r2SCAN+U gives Ba2Ni2O5 (space group R32) a max. atomic moment of 1.81 μ_B, a spontaneous magnetization of 0.00 T and an E(lowest non-FM order) − E(FM) of -92.5 meV per magnetic atom.
r2SCAN+U predicts that BaFe2TiO6 (space group P3m1) (remark: the magnetic order is undecided) has a max. atomic moment of 3.92 μ_B, a spontaneous magnetization of 0.24 T and an E(lowest non-FM order) − E(FM) of -210 meV per magnetic atom.
r2SCAN meta-GGA gives Cs4NaPbNS3 (space group P-1) (remark: the magnetic order is undecided) a max. atomic moment of 0.09 μ_B, a spontaneous magnetization of 0.00 T and a Fermi-level spin polarization magnitude of 15 %.
HSE06+D3 gives AgRuO(PO4) (space group P212121) a max. atomic moment of 0.90 μ_B, a spontaneous magnetization of 0.00 T and an E(lowest non-FM order) − E(FM) of -190 meV per magnetic atom.
r2SCAN+U+rVV10 predicts that CrTiF8 (space group P-1) (remark: the magnetic order is undecided) has a max. atomic moment of 1.56 μ_B, a spontaneous magnetization of 0.19 T and an E(lowest non-FM order) − E(FM) of 0.0 meV per magnetic atom.
r2SCAN+U gives CuMn2F6 (space group C2/m) a max. atomic moment of 4.18 μ_B, a spontaneous magnetization of 0.96 T and an E(lowest non-FM order) − E(FM) of -64.7 meV per magnetic atom.
r2SCAN+U gives Cu2MnGeO4 (space group I-4) (remark: the magnetic order is undecided) a max. atomic moment of 4.06 μ_B, a spontaneous magnetization of 0.59 T, a Fermi-level spin polarization magnitude of 98 % and an E(lowest non-FM order) − E(FM) of 1 meV per magnetic atom.
r2SCAN+U predicts that Ni2Ga2O5 (space group P4/mmm) (remark: the magnetic order is undecided) has a max. atomic moment of 1.21 μ_B, a spontaneous magnetization of 0.00 T, a Fermi-level spin polarization magnitude of 0.00 % and an E(lowest non-FM order) − E(FM) of -1 meV per magnetic atom.
r2SCAN meta-GGA gives Li4CoFeS4 (space group P-42m) a max. atomic moment of 3.25 μ_B, a spontaneous magnetization of 0.00 T and an E(lowest non-FM order) − E(FM) of -56 meV per magnetic atom.
r2SCANh predicts that YCoHfN3 (space group C2/m) has a max. atomic moment of 0.83 μ_B and a spontaneous magnetization of 0.00 T.
r2SCAN meta-GGA predicts that TiPtGa (space group P63/mmc) has a max. atomic moment of 0.43 μ_B, a spontaneous magnetization of 0.00 T, a Fermi-level spin polarization magnitude of 0.00 % and an E(lowest non-FM order) − E(FM) of -8 meV per magnetic atom.
r2SCAN meta-GGA predicts that Cu2TiO4 (space group P1) (remark: the magnetic order is undecided) has a max. atomic moment of 0.61 μ_B, a spontaneous magnetization of 0.00 T and an E(lowest non-FM order) − E(FM) of -57 meV per magnetic atom.